cubic Zr₃Ag (Fm-3m, #225)
functional: r2SCAN+rVV10
shear modulus: 22.4 GPa
Young's modulus: 62.2 GPa